Simulation summary

According to rMS-RPBEl, a Pb_{Bi} center in Ga3Bi (P63/mmc) (1 of 6 replaced) (remark: doubtful) has a density of states within about 0.4 eV of the Fermi energy of 0.363 states/eV per atom.

According to r²SCAN, the NbRh4Al5 (110) surface (P4/mmm) (film 4.2 angstroms in thickness) has a surface formation energy of 2.04 J m⁻².

At the r2SCANh level, a V_{F}⁰ center in Rb2MgMnF6 (Fm-3m) (supercell of 40 atoms) shows a calculated largest gap near E_F of 2.447 eV, a calculated HOMO-LUMO gap of 1.830 eV, a M_tot per cell of 19 μ_B and a maximum local spin moment of 4.469 μ_B.

According to r²SCAN, the Cu2AsCl (11-20) surface (P3m1) (film 5.0 angstroms in thickness) has an E_vac − E_CBM of 4.71 eV.

At the EAM (force field) level, the Au2Ag3 (001) surface (C2/m) (film 9.1 angstroms in thickness) shows a surface formation energy of 1.12 J m⁻².

According to r²SCAN, a neutral H interstitial in RuNi6Zn (P4/mmm) (32-atom cell, from the pure elements) (remark: doubtful: the cells may be in different spin or electronic states, so their differences needn't come from the stated change) has an E_f of -0.04 eV.

According to PBEsol, ordered Li2SiSe2.5S0.5 (Cm) has a B_0 of 33 GPa.

According to r2SCAN+rVV10, a Pb_{Li} center in LiYW2O8 (P2/c) (1 of 4 replaced) has a M_tot per cell of 1 μ_B and a maximum local spin moment of 0.166 μ_B.

At the MS0 level, the (001) surface of SrIr4In6 (I-42m) (15.0 Å film) shows an electron work function of 4.15 eV.

At the r²SCAN level, the Sr2Cu (101) surface (I4/mcm) (film 12.9 angstroms in thickness) shows a surface formation energy of 0.39 J m⁻².

At the PBEsol level, Ni3GeSi (P-6m2) shows a density of states within about 0.2 eV of the Fermi energy of 0.442 states/eV per atom, a modulus of rigidity (Hill average) of 71.62 GPa, an E_VRH of 190.9 GPa, a single-crystal elastic constant C11 of 296.8 GPa, a single-crystal elastic constant C12 of 182.5 GPa and a single-crystal elastic constant C13 of 102.2 GPa.

According to AM05, the YTaN2O (010) surface (Pmc21) (film 6.1 angstroms in thickness) has an IP of 5.02 eV.

At the r2SCAN+rVV10 level, a N_{i}⁰ center in La3In3Ga (P-1) (28-atom supercell, referenced to the pure elements) shows an E_f of -1.88 eV.

At the PBEsol level, a Pt_{Rh} center in Mg2NbRh4In (P4/mmm) (1 of 16 replaced) shows a density of states within about 0.4 eV of the Fermi energy of 0.396 states/eV per atom.

According to mBJ, an Ir_{Al} center in YAlO3 perovskite (1 of 8 replaced) has a calculated largest gap near E_F of 3.974 eV and a calculated HOMO-LUMO gap of 3.974 eV.

At the r²SCAN level, a neutral Sc-on-Sn antisite in Sc2SnAs (R-3m) (28-atom cell) shows an average outward movement of the atoms coordinating the defect site of 0.112 Å and a maximum host-atom displacement of 0.301 Å.

According to HSE12, a V_{Mg}⁰ center in Mg2YCu9 (C2/m) (supercell of 36 atoms) has a density of states within about 0.4 eV of the Fermi energy of 0.298 states/eV per atom.

According to PET-OMAD-S (machine-learned potential), Au8Sn (I4/mmm) has a formation energy from the elements of -0.02 eV atom⁻¹.

According to r²SCAN, Fe3Co2Pt4 (C2/m) has a density of states within about 0.2 eV of the Fermi energy of 0.461 states/eV per atom, a spin polarization near the Fermi level of -40.73 % and a maximum local spin moment of 3.257 μ_B.

According to r2SCAN+D3(BJ)-ATM, a V_{S}⁰ center (site 2 of 3) in ordered HfS1.5Se0.5 (P21/m) (supercell of 24 atoms) (remark: doubtful: the moment doesn't fit the electron count, so bands are partly filled on this k-mesh) has a M_tot per cell of 1.754 μ_B and a maximum local spin moment of 0.201 μ_B.

According to r²SCAN, a V_{Ga}⁰ center (site 2 of 3) in Ga3Al3PAs5 (P1) (24-atom supercell, referenced to the pure elements) (remark: doubtful) has an E_f of 3.70 eV.

According to SevenNet-0 (machine-learned potential), a Zr_{Ta}⁰ center in ScZrTaO6 (P42nm) (36-atom supercell, referenced to the pure elements) has an E_f of 0.84 eV.

At the PBEsol level, La substituting for Y (next to 6 S) in Y6Se2S3 (C2/m) (1 in 18) shows a density of states within about 0.4 eV of the Fermi energy of 0.599 states/eV per atom.

According to HSE12s, Ta4NbC4 (I4/m) has a density of states within about 0.4 eV of the Fermi energy of 0.284 states/eV per atom.